Computed values

r2SCAN gives the (11-1) surface of Pb15Zr16TeO48 [Cm] an E_surf of 1.05 J m-2.
r2SCAN gives the (0001) surface of Hf2BBi2 [P-3m1] (slab: large) a r²SCAN ΔE_ads(H) of -0.23 eV.
PBEsol predicts that Rb2BeSiTe2Se2 [C2/c] has a magnetization M of 0.00 Bohr magnetons per atom.
r2SCAN gives Ag4CdO5 [I4/m] a magnetization M of 0.00 Bohr magnetons per atom.
r2SCAN+rVV10 predicts that Ta3MoS8 [P6_3/mmc] has a formation energy per atom of -1.15 eV/atom.
r2SCAN predicts that LaAc4Ni2Pd2In [P2/m] has a calculated density of 9.01 g/cm3, a cohesive energy of 4.29 eV/atom and a DOS at the Fermi level of 0.747 per eV per atom.
r2SCAN+rVV10 predicts that Pb2InTe2Br [Cmcm] has a bulk modulus of 25 GPa.
r2SCAN+rVV10 predicts that Cs2Cd3S4 [Ibam] has a bulk modulus of 28 GPa.